Simulation summary

Within r2SCAN+rVV10, the LiPtZn<sub>2</sub> (111) surface [Fm-3m] is found to have a vacuum work function of 3.4 eV. Within DFT-r2SCAN, the VW (112) surface [Imma] is found to have a vacuum work function of 4.9 eV. Within DFT (LDA), the SrCa<sub>2</sub>Cu<sub>2</sub>ZnSi<sub>3</sub> (011) surface [Cmcm] is found to have a vacuum work function of 3.9 eV. The (21-30) surface of NiAs-type AlAs [P63/mmc] was studied in DFT-r2SCAN, where its vacuum work function equals 5.4 eV. Within DFT-r2SCAN, the Pt<sub>8</sub>Hg (0001) surface [P-3m1] is found to have a vacuum work function of 5.3 eV. the Ti<sub>4</sub>Fe<sub>3</sub>Co (01-12) surface [R-3m] was studied in DFT-r2SCAN, where its vacuum work function equals 3.6 eV. The (001) surface of CsC8Te [P-1] was studied in r2SCAN+rVV10, where its vacuum work function equals 3.8 eV. Within DFT-r2SCAN, the Ir<sub>2</sub>Ga<sub>2</sub>Sn (201) surface [Pbcn] is found to have a vacuum work function of 4.7 eV. Within DFT-r2SCAN, the (110) surface of Ni20Sn3B6 [Fm-3m] (no spin) is found to have a vacuum work function of 4.8 eV. The (001) surface of IrPt3Ge4 [P21/m] was studied in DFT-r2SCAN, where its vacuum work function equals 4.8 eV. The (111) surface of ZrGe [Cmcm] was studied in DFT-r2SCAN, where its vacuum work function equals 4.1 eV. Within DFT-PBEsol, the K<sub>2</sub>Pt<sub>8</sub>P (140) surface [Amm2] is found to have a vacuum work function of 4.3 eV.